With r2SCAN on HSE06 geometries, we obtain for Au on Si's site next to N on Si's site in diamond cubic Si (Fd-3m) (charge +1, spin 1/2, about C1 symmetry, nucleus: Si with 4 Si at 2.32 to 2.36 Å, 6.09 Å from the atom with the most spin) a spin density integrated over the atom's Voronoi cell of 0.038 electrons.